First-principles data

r²SCAN gives Au3Bi3Te5Se (Cm) an E_form of -0.1 eV atom⁻¹.